Within rev-vdW-DF2, neutral antisite nickel on the yttrium sublattice in YNiGa (space group Pnma) (24-atom supercell, elemental reference states) (remark: doubtful: it includes the strain energy of another functional's geometry) is found to have an E$_{form}$ of 2.35 eV.